Computed values

Fe3Sn(111) slab [Pm-3m], d_slab = 6.5 Å
functional: TM
DOS near E_F (about ±0.2 eV): 0.583 states/eV per atom
spin polarization near the Fermi level: -27.28 %
maximum spin magnetic moment on a single atom: 2.378 μB